Computed values

Task: estimate the r2SCAN+rVV10 result for tBuCOOH adsorbed on bare Mo(110) (not dissociated, surface concentration 0.89E14 cm-2).
Answer: shortest bond from adsorbate O to surface Mo 2.15 Å, shortest bond from adsorbate C to surface Mo 2.17 Å and largest change in C-O bond length on adsorption 0.238 Å